* HfTiZr4Ga4 (space group P4/m, no. 83): SCAN (remark: doubtful: it includes the strain energy of another functional's geometry) ΔH_f -0.65 eV per atom
* HgIn2PbI3Cl (space group Cm, no. 8): LDA (remark: doubtful: it includes the strain energy of another functional's geometry) ΔH_f -0.88 eV per atom
* Bi2SSeI2 (space group Pm): r2SCAN+rVV10 (remark: doubtful: it includes the strain energy of another functional's geometry) ΔH_f -0.62 eV per atom
* CaRh2GaSi (space group P4/nmm, no. 129): HSE06 (remark: doubtful: it includes the strain energy of another functional's geometry) ΔH_f -1.02 eV per atom
* BeZnMg6S8 (space group Amm2, no. 38): PET-OMat-S+D3(BJ) (machine-learned potential) ΔH_f -1.35 eV per atom
* Y2BiSbO8 (space group Cmmm): LDA (remark: doubtful: it includes the strain energy of another functional's geometry) ΔH_f -2.40 eV per atom
* Ag2InBS4 (space group I-4, no. 82): r²SCAN ΔH_f -0.47 eV per atom
* Ba4Sn2Bi5 (space group P2/m, no. 10): AM05 (remark: doubtful: it includes the strain energy of another functional's geometry) ΔH_f -0.69 eV per atom
* IrGeP (space group Pmn21): r²SCAN ΔH_f -0.54 eV per atom
* Hf3ZrIr2Ga6 (space group R3m): r²SCAN ΔH_f -0.64 eV per atom
* Y2InSn2 (space group P4/mbm, no. 127): PET-OMat-S (machine-learned potential) ΔH_f -0.59 eV per atom
* Hf3W3C4Si2 (space group P3m1, no. 156): r²SCAN ΔH_f -0.43 eV per atom
* Y6AsS5 (space group C2/m, no. 12): r2SCAN+SOC ΔH_f -2.24 eV per atom
* Sr4Ni4SbAs3N2 (space group P1, no. 1): HSE06 (remark: doubtful: it includes the strain energy of another functional's geometry) ΔH_f -0.59 eV per atom
* BaZrNb2O8 (space group P-3m1): r2SCAN+D3(BJ)-ATM ΔH_f -3.16 eV per atom
* Ge2SeTe (space group Pmc21): LDA (remark: doubtful: it includes the strain energy of another functional's geometry) ΔH_f -0.09 eV per atom
* CrPt5 (space group Cmmm, no. 65): MS-PBEl (remark: doubtful: it includes the strain energy of another functional's geometry) ΔH_f -0.23 eV per atom
* GaAlAsSb (space group Pmc21, no. 26): r²SCAN ΔH_f -0.35 eV per atom
* AuHS (space group Aem2, no. 39), atomically thin sheet, 1 layer: vdW-DF3-opt2 ΔH_f -0.08 eV per atom
* HfCrSi (space group Pnma, no. 62): SevenNet-l3i5 (machine-learned potential) ΔH_f -0.62 eV per atom
* MoNbAs3 (space group C2/m, no. 12): r²SCAN ΔH_f -0.40 eV per atom
* BiIn2SbTe6 (space group Pm, no. 6), atomically thin sheet, 1 layer: r2SCAN+D3(BJ) ΔH_f -0.23 eV per atom
* La10Ag8ZnCu (space group I4/mmm): MACE-MPA-0 (machine-learned potential) ΔH_f -0.27 eV per atom
* thallium aluminum molybdate (space group P-3m1, no. 164): LDA (remark: doubtful: it includes the strain energy of another functional's geometry) ΔH_f -2.36 eV per atom
* CuNb2Se6 (space group C2/m, no. 12): PET-OMat-S (machine-learned potential) (remark: doubtful: it includes the strain energy of another functional's geometry) ΔH_f -0.59 eV per atom
* HfSnS3Se (space group Imm2, no. 44): r2SCAN+SOC (remark: doubtful: it includes the strain energy of another functional's geometry) ΔH_f -1.07 eV per atom
* VWCo2Ge2 (space group Pmn21, no. 31): MACE-MPA-0 (machine-learned potential) ΔH_f -0.17 eV per atom
* Cd4SSe2Te (space group Amm2, no. 38): GGA-PBEsol ΔH_f -0.51 eV per atom
* IrNiRu2Cu2 (space group C2/m): GGA-PBEsol ΔH_f 0.14 eV per atom
* Cd2Hg2ZnSe2S3 (space group Cm): HSE06 ΔH_f -0.57 eV per atom
* TiVO4 (space group Pmc21, no. 26): BEEF-vdW (remark: doubtful: it includes the strain energy of another functional's geometry) ΔH_f -2.70 eV per atom
* MgTiTa (space group P4/nmm, no. 129): r2SCAN+SOC ΔH_f 0.06 eV per atom